Calculated properties

[DFT-r2SCAN] MgHfO3 (space group R-3): total magnetic moment per atom = 0.00 Bohr magnetons per atom